First-principles data

Pt5InSi [P4/mmm] by r²SCAN → interband ε2 (3 eV) 14, interband ε2 (5 eV) 6.7
monoclinic Au$_{8}$Sn$_{2}$Si [C2/m] by r²SCAN → interband ε2 (3 eV) 8.7, interband ε2 (5 eV) 5.4
rhombohedral CuAu$_{4}$ZnAl$_{2}$ [R-3m] by r²SCAN → interband ε2 (3 eV) 11, interband ε2 (5 eV) 3.6
monoclinic Zr$_{2}$GaSn [P2$_{1}$/m] by r²SCAN → interband ε2 (3 eV) 14, interband ε2 (5 eV) 12
V5CrGa2 [I4/mmm] by r²SCAN → interband ε2 (0.5 eV) 19, interband ε2 (0.75 eV) 46, interband ε2 (1 eV) 50, interband ε2 (1.25 eV) 45, interband ε2 (1.5 eV) 38, interband ε2 (2 eV) 33
orthorhombic Mo$_{3}$Rh$_{3}$Pt$_{2}$ [Pmmm] by r²SCAN → interband ε2 (3 eV) 25, interband ε2 (5 eV) 7.9
orthorhombic Y$_{2}$CuGaGe$_{2}$ [Pmm2] by r²SCAN → interband ε2 (3 eV) 12, interband ε2 (5 eV) 9.5
La6CoGa2 [P-62m] by r²SCAN → interband ε2 (3 eV) 11, interband ε2 (5 eV) 5.1